Simulation summary

Q: What does DFT-PBEsol give for Au₂InSbO₄ [P2/m, monoclinic]?
A: The E_mix (ref. AuInO₂ and AuSbO₂, both R-3m) is -18.53 meV/atom.